Calculated properties

At the PBE+D3(BJ) level, a La-on-Ta substitution (La_Ta) in Ta2NiS5 (tantalum nickel sulfide) in Cmcm (25% La doping) (remark: doubtful) shows a M_tot per cell of 0.190 Bohr magnetons and a largest atomic spin magnetic moment of 0.060 Bohr magnetons.
At the PBEsol level, a neutral Mg monovacancy (V_Mg) in ZnMg3O4 in Pm-3m (periodic cell with 32 atoms) (remark: doubtful: the moment doesn't fit the electron count, so bands are partly filled on this k-mesh) shows a M_tot per cell of 0.747 Bohr magnetons and a largest atomic spin magnetic moment of 0.052 Bohr magnetons.
At the PBEsol+D3(BJ) level, a neutral As monovacancy (V_As) (site 3 of 5) in AlIn4As5 in Cm (periodic cell with 30 atoms) (remark: doubtful) shows a M_tot per cell of 0.000 Bohr magnetons and a largest atomic spin magnetic moment of 0.000 Bohr magnetons.
According to r²SCAN+D3(BJ), a neutral P monovacancy (V_P) (site 2 of 2) in Li8P2BrCl in P2/m (periodic cell with 24 atoms) has a M_tot per cell of 1 Bohr magnetons and a largest atomic spin magnetic moment of 0.033 Bohr magnetons.
According to PBE+D3(BJ), a neutral Sb monovacancy (V_Sb) (site 2 of 2) in Bi2Sb2Se3Te3 in Cm (periodic cell with 30 atoms) (remark: doubtful) has a M_tot per cell of 0.216 Bohr magnetons and a largest atomic spin magnetic moment of 0.019 Bohr magnetons.
At the PBEsol level, Sb substituting for Pb in Pb2ZrTiO6 in Pmm2 (1 in 8) (remark: doubtful: the moment doesn't fit the electron count, so bands are partly filled on this k-mesh) shows a M_tot per cell of 0.704 Bohr magnetons and a largest atomic spin magnetic moment of 0.113 Bohr magnetons.
According to r²SCAN+D3(BJ), a neutral F interstitial (F_i) in delafossite silver indium oxide (periodic cell with 28 atoms) has a M_tot per cell of 0.999 Bohr magnetons and a largest atomic spin magnetic moment of 0.136 Bohr magnetons.
At the PBEsol level, a neutral N interstitial in BC2N in P2221 (under -0.8% of biaxial strain in the (010) plane, 64-atom cell) shows a M_tot per cell of 1 Bohr magnetons and a largest atomic spin magnetic moment of 0.238 Bohr magnetons.